Calculated properties

Q: What does r2SCAN give for phosphorus interstitial migration in Ni$_{3}$Si (space group Pm-3m) (kick-out of Ni by P, highest saddle point for 3D diffusion, P coordinated by 8 Ni and 4 Si, host Ni atoms displaced from their lattice sites)?
A: The shortest P-Ni interatomic distance is 2.13 Å, the shortest P-Si interatomic distance is 2.65 Å and the off-center displacement of P from the vacancy at the nearest ideal Ni site is 0.23 Å.

Task: estimate the r2SCAN result for a Ga atom (bonded to 4 O; 2.97 Å from the defect) at interstitial H (charge -1; as H on metal; nearest metals Ga at 1.6 Å, Ga at 2.1 Å, In at 2.9 Å, Ga at 3.0 Å and Ga at 3.0 Å) in amorphous In-Ga oxide (In:Ga = 1:5) (remark: not checked against measurements; a learned potential made the glass; usually not the lowest form at this charge; without the cell's charged background, about 0.2 eV higher per unit of positive charge; with the core hole its sign may differ).
Answer: initial-state Ga 1s binding energy relative to the average for gallium in the defect-free film -0.12 eV and initial-state contribution to the Ga 1s binding energy shift, referenced to the same atom with no defect present -0.01 eV

Task: estimate the binary-encounter-Bethe (BEB) theory on G0W0 levels//ωB97X-D3(BJ) result for gaseous HNO (name: nitroxyl) (remark: not checked against measurements).
Answer: total EI cross section (100 eV) 3.60 Å², total EI cross section (200 eV) 3.11 Å², total EI cross section (500 eV) 1.95 Å² and total EI cross section (1000 eV) 1.21 Å²

Task: estimate the r2SCAN with HSE06 band edges result for a strontium dopant on a hafnium site in ordered Hf$_{0.5}$Zr$_{0.5}$O$_{2}$ (space group Cmmm) (remark: a further charge may be stable).
Answer: maximum stable charge state, q$_{max}$ 0.00 e and lowest stable charge state q -2 e

Task: estimate the HISS result for C_O + H near the interface of amorphous SiO$_{2}$ on amorphous InGaZnO$_{4}$ (a-SiO$_{2}$ side of interface 1, d = 1.2 Å) (remark: one site in one model; shallow levels aren't counted; the passivant doesn't stay bonded at the defect; includes a wider rearrangement of the stack).
Answer: stable charge state q at E$_{F}$ = E$_{V}$ (amorphous InGaZnO$_{4}$) 7 e and thermodynamically stable charge state for E$_{F}$ at the a-InGaZnO$_{4}$ CBM -1 e

Task: estimate the r2SCAN result for the complex formed by platinum on a lattice site and tellurium on a lattice site in Si (lowest-energy structure taken separately for each charge) (remark: the spin is unsure).
Answer: (+1/0) CTL above the VBM 0.45 eV, pressure dependence of the (+1/0) level above E$_{V}$, d(E$_{T}$ − E$_{V}$)/dP -2 meV/GPa and pressure coefficient of the (+1/0) transition level relative to the conduction band, as depth below the CBM -15 meV/GPa

Q: What does ωB97M-V/SMD//B3LYP-D4 give for the Si–O bond cleavage of Si(CH$_{2}$Cl)(CH$_{3}$)$_{2}$–OSiH$_{3}$ by HF in aqueous solution (cluster model of a silylated oxide or low-k dielectric film) (explicit solvation by 3 further H2O, 1 mol dm⁻³ etchant, by an associative mechanism) (remark: this method missed its lab check; in ωB97M-V/SMD it lies below a neighboring minimum, so is no barrier from that side)?
A: The free energy of TS1 with respect to the isolated reactants at 25 °C (Si–F formation with 2 H transfers) is 98.6 kJ mol⁻¹ and the Gibbs free energy of TS2 (Si–O bond cleavage with 2 H transfers) relative to the separated reactants at 25 °C is 95.0 kJ mol⁻¹.

Task: estimate the PBEsol on r2SCAN+rVV10 geometries result for a shorted capacitor of polar (Pca21) Hf0.5Zr0.5O2 (001) between Ti-ended TiN(111) electrodes (8 cation planes thick, ordered alloy, rock-salt TiN strained to fit the film, abrupt single-domain model, polarization counted from cubic fluorite, with Al in place of the metal of the electrode's first plane at its top interface, polarized toward the top interface) (remark: the same calculation in HSE06 missed its lab check; electrons in the film probably pin an interface's barrier; the film became distorted at an interface).
Answer: electron barrier height for polarization directed away from the interface 0.83 eV, electron barrier height for polarization directed toward the interface 0.23 eV, Φ$_{p}$ (P pointing away from the interface) 3.20 eV and hole Schottky barrier height with polarization pointing toward the interface 3.80 eV

Q: What does RPBE on r2SCAN geometries give for copper diffusion via vacancies in ZrSi$_{2}$ (space group Cmcm) (Zr-site substitution with a V_Zr partner, c < a < b setting) (remark: not checked against measurements)?
A: The solute–vacancy binding energy (positive = attractive) is -0.08 eV.

Q: What does r2SCAN+rVV10//rev-vdW-DF2 give for Rh(CH$_{2}$CHCH$_{2}$)* on Si-terminated RhSi(011) (MnP prototype, b < a < c) at a preadsorbed Si coverage of 15.2 nm⁻² (1.58 nm² surface supercell) (remark: the same calculation in rev-vdW-DF2 missed its lab check on clean surfaces)?
A: The reaction energy of formation from solid rhodium, gaseous CH$_{4}$ and gaseous H$_{2}$ is 1.44 eV and the adsorption energy penalty vs. the clean surface (positive = weaker binding) is -0.85 eV.

Q: What does LAK with a full core hole on r2SCAN geometries give for an O atom (neighbours Ga at 1.90 Å (which has 4 O), Ga at 1.93 Å (4 O), Zn at 2.04 Å (4 O), In at 2.33 Å (5 O); 3.16 Å from the defect) at an O vacancy (charge 0; the missing O was bonded to 2 In and 2 Zn; nearest metals In at 1.5 Å, Zn at 1.8 Å, Zn at 2.2 Å, Ga at 3.0 Å and In at 3.1 Å) in amorphous In-Ga-Zn oxide (In:Ga:Zn = 1:1:4) (1 eV broadening, energy scale calibrated to ZnO's measured peak) (remark: not checked against measurements; a learned potential made the glass)?
A: The oxygen K-edge photoabsorption cross section at peak 1 of 2 is 1.14 Mb and the O K-edge XANES peak height (absolute cross section, 2nd of 2 peaks) is 0.84 Mb.

Q: What does LC-ωPBE give for a Si dangling bond (backed by three Si, a centre of the Pb family) near the interface of SiO2 on Si(110) (0.7 Å into the Si from interface 2, total charge 0, reaction: Si• + HF → Si-F + H) (remark: one path at one site in one model; an end point may not be fully relaxed; not checked against measurements)?
A: The ΔE(∞), reactants and products each at infinite separation is 0.46 eV.

Q: What does ωB97M-V//r2SCAN+rVV10 give for the reaction Cu* + Br* + Hacac(g) → Cu vacancy + Cu(acac)(g) + HBr(g) at a top Cu atom (originally bonded to 3 Br) on CuBr(110) (1.78 nm² cell) (remark: r2SCAN+rVV10 missed its lab check on which materials etch; the whole slab distorted, so it may not be the real surface)?
A: The ΔE$_{overall}$ per atom removed is 3.35 eV.

Q: What does ωB97M-V//r2SCAN+rVV10 give for the reaction SiH4(g) + H* → SiH3* + H2(g) (exchange with a surface group; the molecule's Si atom gives one of its own H atoms to the leaving group, and takes the surface's) at a surface Si atom on 4H-SiC(0001):H (surface cell area 0.98 nm²) (remark: not checked against measurements)?
A: The best-site reaction energy including product desorption, from separated reactants to separated products (best of the sites found) is 0.19 eV.

Task: estimate the RPBE//rev-vdW-DF2 result for adsorbed SiH$_{3}$N(CH$_{3}$)$_{2}$ on the Ni/Si-terminated (111) surface of NiSi at a cyclopentadienyl precoverage of 1.9 nm⁻² (1.54 nm² surface supercell) (remark: the same calculation in rev-vdW-DF2 missed its lab check on clean surfaces; an adsorbed state may be short-lived).
Answer: surface binding energy of the adsorbate, E$_{b}$ (negative if bound) 0.47 eV

Q: What does r2SCAN+rVV10 give for polar orthorhombic (Pca21) ZrO2 with Er on 6.25% of the cation sites and compensating vacancies on 1.56% of the O sites (clamped to the polar phase's (001) plane at -2% biaxial strain, in its own lowest orientation, one quasi-random Zr30Er2O63 cell)?
A: The cell volume normalised by the number of cation sites is 34.11 Å3 and the half the trace of the in-plane stress tensor (tensile positive) is -1.2 GPa.

Q: What does HSE06 give for the complex formed by a beryllium dopant on a boron site and a beryllium dopant on a boron site in h-BN (at the measured lattice, charge 0, spin 1, about C1 symmetry, nucleus: N with 1 B at 1.42 Å and 2 Be at 1.59 to 1.60 Å, with the most spin)?
A: The PAW-sphere p spin population of the atom is 0.486 electrons.

Q: What does PBEsol on HSE06 geometries give for the complex formed by a beryllium dopant on an aluminum site and a zinc dopant on an aluminum site in AlN (q = +1, S = 3/2, approximate Cs symmetry) (remark: a lower, rearranged state exists; a state with opposed spins is lower; the ground state is unsure; not a gapped ground state in this method)?
A: The net spin magnetization summed over all Al sites is 0.08 electrons, the net spin magnetization summed over all Be sites is 0.02 electrons, the net spin magnetization summed over all N sites is 2.78 electrons and the net spin magnetization summed over all Zn sites is 0.12 electrons.

Q: What does r2SCAN give for V$_{W}$-mediated Ta$_{W}$ diffusion in W (path: the lowest for long-range travel)?
A: The migration energy is 1.89 eV.

Task: estimate the CCSD(T)//ωB97X-D3(BJ) result for the gas-phase dissociation PMe2(SiMe3) → PMe(SiMe3) + CH3 (remark: not checked against measurements).
Answer: 0 K bond dissociation energy 3.03 eV

Q: What does harmonic transition-state theory on rev-vdW-DF2 give for the reaction SiH3Cl* → SiH2Cl* + H* on Si-terminated TaSi2(10-12) precovered with 7.9 Br per nm² (1.53 nm² cell) (remark: this method missed its lab check on clean surfaces' barriers; the surface itself rearranges; an adsorbed state may be short-lived; the layer has a lower arrangement that the search missed; may include a further rebuilding of the surface)?
A: The log10 of the forward rate constant in s⁻¹ at 200 °C is -0.7, the log10 of the forward rate constant in s⁻¹ at 300 °C is 1.2 and the log10 of the forward rate constant in s⁻¹ at 400 °C is 2.6.

Task: estimate the r2SCAN result for an O vacancy near the interface of HfO2 on GaAs(110) (2.0 Å into the amorphous HfO2 from interface 1, the upper (110) face of GaAs against HfO2, at a site bonded to 3 Hf, Fermi level at the VBM of GaAs, against O2 molecules) (remark: one site in one model; a lower structure may be missing; not checked against measurements).
Answer: ΔE$_{f}$, charge state +2 6.15 eV

Task: estimate the DD-RSH-CAM result for an erbium dopant on a magnesium site in rutile MgF$_{2}$ (remark: a lower state may be missing; this method missed its lab check on levels).
Answer: spectral width of the emission at T = 300 K (h⁺ capture, initial q = 0) 0.81 eV

Q: What does PBEsol give for the band of the skeletal bend at CH bonded to two C and Ru (mixed with the bend of CH bonded to two C and Ru; skeletal bend at Ru bonded to five C and N; the higher in wavenumber of 2 such; 2 modes per cell) at the reacting site after the step N-H* + RuCp2 → N-Ru(C5H5)* + CpH on β-Si3N4(0001) with 6.0 NH2 and 6.0 NH per nm² (1.5 nm² cell) (remark: such values missed their lab check in r2SCAN+rVV10; the product may have lower forms)?
A: The intensity-weighted band center in the harmonic approximation is 792 cm^-1.